Q: What does r2SCAN+rVV10 give for a free-standing (100) film of 6 cation layers cut from antipolar orthorhombic (Pbca) HfO2 (indexed on a 10.0 × 5.2 × 5.0 Å cell, with 1 × (O added as a peroxide) on each face per 26 Å² cell) (remark: not checked against measurements; the k-mesh can miss a band edge)?
A: The bulk-referenced electron affinity (average of the two surfaces) is 3.02 eV.

Task: estimate the TASK on r2SCAN geometries result for InAs (F-43m) with Bi replacing 3.12% of the As atoms (5.6×10²⁰ cm⁻³) (ordered neutral dopants, r2SCAN+rVV10 lattice parameters of the pristine host, spin-orbit coupling neglected) (remark: not checked against measurements).
Answer: no. of free carriers per dopant (host conduction or valence band) 0.00

Task: estimate the optB88-vdW//r2SCAN+rVV10 result for the reaction O-[C4H12NSi]* + MoO2Br2 → O-MoOBr2(O[C4H12NSi])* at a full inhibitor layer of bis(dimethylamino)dimethylsilane (bound by SiMe2(NMe2)2 + H* → SiC4H12N* + C2H7N; 1.8 per nm²), less one molecule per cell, on amorphous Al₂O₃ with 7.2×10¹⁴ OH/cm² (simulation cell cross-section 1.11 nm²) (remark: not checked against measurements; an unconfirmed saddle; one patch of a glass that a learned potential made; other bonds change too; the slab has a lower form).
Answer: ETS relative to the separated reactants -0.12 eV and Ea from the adsorbed state 1.36 eV

Task: estimate the HSE06 ΔSCF on r2SCAN geometries result for an In atom (with a share of the trapped electrons; neighbours O at 2.06, 2.08 and 2.18 Å; nearest metal In at 2.81 Å; 1.26 Å from the defect) at an O vacancy (charge 0; the missing O was bonded to 2 In and 2 Zn; nearest metals In at 1.3 Å, In at 1.8 Å, Zn at 2.3 Å, Zn at 2.7 Å and Ga at 3.5 Å) in amorphous In-Ga-Zn oxide (In:Ga:Zn = 2:1:1) (remark: not checked against measurements; a learned potential made the glass; includes a lasting rearrangement of the glass).
Answer: In 3d XPS binding energy shift vs. the mean over In atoms in the defect-free film -0.23 eV

Task: estimate the r2SCAN ΔSCF on r2SCAN+rVV10 geometries result for an N atom (in H4NSi3; bonded to 3 Si) of reacted trisilylamine (split into H4NSi3 (on Al and Ru) and 5 × H (on Ru)) on bare RuAl (110) substrate (θ = 1.00 nm⁻²) (remark: not checked against measurements; other products may be lower).
Answer: XPS chemical shift of N 1s vs. N bonded to 3 Si in SiH₃(NSi₂H₆)(g) (adsorbate-free surface work function added) -2.88 eV, initial-state N 1s CLS vs N bonded to 3 Si in SiH₃(NSi₂H₆)(g), after adding Φ of the adsorbate-free surface 0.14 eV and relaxation contribution to the N 1s chemical shift relative to N bonded to 3 Si in the free SiH₃(NSi₂H₆) molecule, after addition of the adsorbate-free substrate's work function -3.02 eV

Task: estimate the r2SCAN-D4//ωB97X-D3(BJ) result for gaseous MoCl4Br⁻ (triplet, anion of: bromotetrachloromolybdenum) (remark: the singlet is spin-contaminated, so the true gap is probably about twice this).
Answer: singlet–triplet electronic energy gap (ES − ET) 0.38 eV

Task: estimate the transition-state theory on r2SCAN+rVV10 result for the reaction [C6H6N]* + Ru(tmm)(CO)3 → [C6H6N]Ru(tmm)(CO)2* + CO (Ru(tmm)(CO)3 = tricarbonyl(trimethylenemethane)ruthenium) at a full inhibitor layer of aniline (bound by aniline + OH* → C6H6N* + H2O; 3.9 per nm²), less one molecule per cell, on amorphous Ta₂O₅ with 4.7×10¹⁴ OH/cm² (lateral cell area 1.27 nm², under 10 Pa of gas) (remark: not checked against measurements; from a constrained structure, not a true saddle; one patch of a glass that a learned potential made; the slab has a lower form; with estimated vibrations).
Answer: log10(ν / s⁻¹) of the reaction out of the adsorbed state at 250 °C 12.3 and base-10 logarithm of the unimolecular rate constant from the adsorbed state in s⁻¹ at 250 °C -10.0

Task: estimate the harmonic transition-state theory on r2SCAN+rVV10//rev-vdW-DF2 result for cyclo[C(C)CHCHCHCH]* + O* → cyclo[C(C)CCHCHCH]* + OH* on Rh(111) (remark: the same calculation in rev-vdW-DF2 missed its lab check on barriers; the slab's lower magnetic state isn't used).
Answer: log10 of the forward rate coefficient in s⁻¹ per surface site at 200 °C, for unit coverages of the reactants -4.7, log10 of the forward rate coefficient in s⁻¹ per surface site at 300 °C, for unit coverages of the reactants -1.5, log10 of the forward rate coefficient in s⁻¹ per surface site at 400 °C, for unit coverages of the reactants 0.7 and lg(k_rev/s⁻¹) at 300 °C, site-normalised, unit coverages 5.2

Task: estimate the HSE06 on r2SCAN geometries result for a Ga atom (bonded to 4 O; 3.54 Å from the defect) at an O vacancy holding one H (charge +1; as H on metal; the missing O was bonded to 1 In, 1 Ga and 2 Zn; nearest metals Ga at 1.9 Å, Zn at 2.1 Å, Zn at 2.5 Å, In at 2.6 Å and Ga at 3.5 Å) in InGaZnO₄ (amorphous, quench rate = 3 K/ps) (remark: such values missed their lab check; a learned potential made the glass).
Answer: nuclear quadrupole coupling constant C_Q of ⁷¹Ga 11.4 MHz

Task: estimate the r2SCAN ΔSCF on r2SCAN+rVV10 geometries result for an O atom (in ClOS; bonded to S, and to Si of the surface) of reacted SOCl2 (split into ClOS (on Si) and Cl (on Si)) on H-covered Si(100)-p(2×1) with all dimers doubly occupied (one H per dimer Si) (θ = 0.85 nm⁻²) (remark: its lab check passed, but had no case like this; other products may be lower).
Answer: binding energy Eb of the oxygen 1s level with respect to the vacuum level of the surface without adsorbates (calibrated to one measured line) 537.00 eV

Q: What does PBEsol on r2SCAN+rVV10 geometries give for pristine Pt(111)?
A: The work function φ is 5.84 eV.

Q: What does transition-state theory on rev-vdW-DF2//r2SCAN+rVV10 give for the etch step *MoBr3 + *Br → MoBr4(g) (the Mo is an adatom, and takes Br from the terrace) on Mo(110) whose terrace holds 3.6 Br atoms per nm² (1.12 nm^2 surface supercell) (remark: not checked against measurements; the products lie above the transition state)?
A: The common logarithm of the elementary-step rate constant in s⁻¹ at 25 °C, referenced to an intermediate is 7.3, the common logarithm of the elementary-step rate constant in s⁻¹ at 250 °C, referenced to an intermediate is 9.4 and the common logarithm of the elementary-step rate constant in s⁻¹ at 600 °C, referenced to an intermediate is 10.5.